DFT results

Task: estimate the Boltzmann equation in PET-MAD (on a structure that the potential relaxed and DFT didn't) result for BiRhO3 in Cmcm (temperature: 300).
Answer: mean free path above which phonons carry half of the heat at 300 K (Boltzmann transport, machine-learned potential) 33.1 nm

Task: estimate the Boltzmann equation in PET-MAD (on a structure that the potential relaxed and DFT didn't) result for delafossite CuCoO2 in R-3m (temperature: 300).
Answer: mean free path above which phonons carry half of the heat at 300 K (Boltzmann transport, machine-learned potential) 128.1 nm

Q: What does Boltzmann equation in PET-MAD (on a structure that the potential relaxed and DFT didn't) give for AlGaN2 in P3m1, #156 (temperature: 300)?
A: The mean free path above which phonons carry half of the heat at 300 K (Boltzmann transport, machine-learned potential) is 202.8 nm.

Q: What does Boltzmann equation in PET-MAD (on a structure that the potential relaxed and DFT didn't) give for Th2AsO3 in C2/m, #12 (temperature: 300)?
A: The mean free path above which phonons carry half of the heat at 300 K (Boltzmann transport, machine-learned potential) is 20.6 nm.

Task: estimate the Boltzmann equation in PET-OMAD (on a structure that the potential relaxed and DFT didn't) result for ZrO2 in P42/nmc (temperature: 300).
Answer: mean free path above which phonons carry half of the heat at 300 K (Boltzmann transport, machine-learned potential) 3.2 nm

Task: estimate the Boltzmann equation in PET-MAD (on a structure that the potential relaxed and DFT didn't) result for 3R-RhCuO2 (temperature: 300).
Answer: mean free path above which phonons carry half of the heat at 300 K (Boltzmann transport, machine-learned potential) 66.6 nm

Task: estimate the Boltzmann equation in PET-OMAD (on a structure that the potential relaxed and DFT didn't) result for beta-PtO2 in Pnnm (temperature: 300).
Answer: mean free path above which phonons carry half of the heat at 300 K (Boltzmann transport, machine-learned potential) 106.0 nm

Q: What does Boltzmann equation in PET-MAD (on a structure that the potential relaxed and DFT didn't) give for PtLa2O2 in P-3m1, #164 (temperature: 300)?
A: The mean free path above which phonons carry half of the heat at 300 K (Boltzmann transport, machine-learned potential) is 31.0 nm.